Calculated properties

Calculations on NaLaRu2O6 (space group P4/mmm) with r2SCAN yield an average DOS within approximately ±0.2 eV of the Fermi level of 0.279 states/eV per atom, a spin polarization near the Fermi level of -45.59 % and a largest single-site spin moment (m_max) of 1.384 μB.
Calculations on SnPbSTe (space group R3m, rhombohedral) with MACE-MPA-0 (machine-learned potential) yield a volume of 31 Å³/atom.
With r2SCAN+rVV10, we obtain for GeSb2S4 (space group R3m, rhombohedral) (-0.5% uniaxial strain parallel to [0001]) a volume of 23 Å³/atom.
With PBEsol, we obtain for ordered HfSi0.75Ge0.25 (space group P2/m, monoclinic) (in the Ti4Si3Ge lattice) an average DOS within approximately ±0.2 eV of the Fermi level of 0.309 states/eV per atom.
Calculations on ordered WS0.75Se1.25 (space group P3m1, trigonal) (biaxially strained by -2% in the (0001) plane) with GFN1-xTB (tight binding) yield a volume of 17 Å³/atom.
With rev-vdW-DF2, we obtain for W3MoSe4Te4 (space group P3m1, trigonal) (biaxially strained by -3% in the (0001) plane) a total energy per atom referenced to zero strain of 26.44 meV atom⁻¹ and an average of the two in-plane principal stresses (tension taken as positive) of -6.268 GPa.
Experiment gives MnGa2S4 (α, C2/c) a density of 3.6 g/cm³ (X-ray density). Calculations on MnGa2S4 (space group I-4) (spins alternating (110) planes) with PBEsol yield a calculated density of 3.614 g/cm³ and a mean nearest-neighbour (NN) spacing of 2.314 Å.
Calculations on TaMoN2 (space group P-6m2, hexagonal) with MACE-MPA-0 (machine-learned potential) yield a heat of formation of -0.6 eV atom⁻¹.
With PBE+U, we obtain for Rb6FeNiO5 (space group Cm, monoclinic) a unit-cell edge length a of 7.192 Å, a b of 12.03 Å, a unit-cell parameter c of 6.994 Å and a β (conventional cell) of 93.50 degrees.
With r2SCAN, we obtain for Y5Al3N8 (space group C2/m) a calculated density of 5.166 g/cm³, a mean nearest-neighbour (NN) spacing of 2.100 Å, a unit-cell edge length a of 11.18 Å, a b of 6.900 Å, a unit-cell parameter c of 5.515 Å and a β (conventional cell) of 105.5 degrees.
Calculations on titanium disulfide (TiS2) (space group P-3m1, trigonal) (biaxially strained by +3% in the (0001) plane) with LDA (remark: doubtful) yield an average DOS within approximately ±0.2 eV of the Fermi level of 0.172 states/eV per atom.
Calculations on K2PbCuCl6 (space group Fm-3m, cubic) (under an applied pressure of 0.5 GPa) with r2SCAN yield a calculated band-gap energy of 0.0 eV.